{"compound": "SnSiS4", "space_group": "P-4m2", "system": "Br substituting for S (next to 2 Si), 1 in 16", "method": "rVV10", "remark": "doubtful", "substitution energy [eV]": 0.70}